{"formula": "V₂AuS₄", "sg": "Imm2", "case": "(100) slab, 7.8 Å film", "xc": "WC", "near-Fermi-level density of states (DOS, window half-width ≈ 0.2 eV) [states/eV per atom]": 0.676}
{"formula": "TaIrSi", "sg": "Pnma", "case": "(001) slab, 10.9 Å film", "xc": "DFT-HSE06", "near-Fermi-level density of states (DOS, window half-width ≈ 0.2 eV) [states/eV per atom]": 0.493}
{"formula": "Ca2Bi3", "sg": "C2/m", "case": "(010) surface, 9.0 Å film", "xc": "DFT-r2SCAN", "near-Fermi-level density of states (DOS, window half-width ≈ 0.2 eV) [states/eV per atom]": 0.466}
{"formula": "NdCo2B2", "sg": "I4/mmm", "xc": "DFT-PBEsol", "near-Fermi-level density of states (DOS, window half-width ≈ 0.2 eV) [states/eV per atom]": 1.641, "degree of spin polarisation around E_F [%]": 77.17, "max. atomic spin moment m_s [μB]": 3.096}
{"formula": "IrSn₂", "case": "(311) slab, about 8 Å thick, with Pb for the outermost Sn", "xc": "DFT-PBEsol", "near-Fermi-level density of states (DOS, window half-width ≈ 0.2 eV) [states/eV per atom]": 0.647}
{"formula": "CaAu₂AgAl₂", "sg": "P3̄m1", "xc": "DFT-HSE06", "near-Fermi-level density of states (DOS, window half-width ≈ 0.2 eV) [states/eV per atom]": 0.303}
{"formula": "ScCo2", "sg": "P63/mmc", "case": "(10-10) surface, 8.2 Å film", "xc": "DFT-PBEsol", "near-Fermi-level density of states (DOS, window half-width ≈ 0.2 eV) [states/eV per atom]": 1.375, "degree of spin polarisation around E_F [%]": -54.72, "max. atomic spin moment m_s [μB]": 1.249}
{"formula": "Ta4GeSi", "case": "(101) film, about 8 Å thick, with Ti for the outermost Ge", "xc": "DFT-PBEsol", "near-Fermi-level density of states (DOS, window half-width ≈ 0.2 eV) [states/eV per atom]": 0.737}
{"formula": "V₂TiMoO₈", "sg": "Immm", "case": "(010) slab, 9.8 Å film", "xc": "DFT-HSE06", "near-Fermi-level density of states (DOS, window half-width ≈ 0.2 eV) [states/eV per atom]": 0.090, "degree of spin polarisation around E_F [%]": 100, "max. atomic spin moment m_s [μB]": 1.622}
{"formula": "Pd₅AgSn₃", "sg": "P6₃/mcm", "case": "(101̄0) slab, 13.7 Å film", "xc": "DFT-PBEsol", "remark": "doubtful", "near-Fermi-level density of states (DOS, window half-width ≈ 0.2 eV) [states/eV per atom]": 0.398}
{"formula": "Sc₂ZrNiAu₂Al₃", "sg": "Amm2", "case": "(010) slab, 18.7 Å film", "xc": "DFT-PBEsol", "near-Fermi-level density of states (DOS, window half-width ≈ 0.2 eV) [states/eV per atom]": 0.594}
{"formula": "HfTiTa₂Ge₂", "sg": "I4mm", "case": "(100) slab, 7.6 Å film", "xc": "DFT-PBEsol", "near-Fermi-level density of states (DOS, window half-width ≈ 0.2 eV) [states/eV per atom]": 1.109}
{"formula": "Ag₂CuAl₂", "sg": "R3̄m", "case": "(0001) slab, 10.7 Å film", "xc": "DFT (LDA)", "remark": "doubtful", "near-Fermi-level density of states (DOS, window half-width ≈ 0.2 eV) [states/eV per atom]": 0.277}
{"formula": "Ti₂CuH₂", "sg": "I4/mmm", "case": "(100) slab, 4.7 Å film", "xc": "DFT-r2SCAN", "near-Fermi-level density of states (DOS, window half-width ≈ 0.2 eV) [states/eV per atom]": 0.768}
{"formula": "AgZnGa", "sg": "P3m1", "case": "(11-20) surface, 8.8 Å film", "xc": "DFT-PBEsol", "near-Fermi-level density of states (DOS, window half-width ≈ 0.2 eV) [states/eV per atom]": 0.318}
{"formula": "VAu", "sg": "P2₁/m", "case": "(010) slab, 5.5 Å film", "xc": "WC", "near-Fermi-level density of states (DOS, window half-width ≈ 0.2 eV) [states/eV per atom]": 0.862}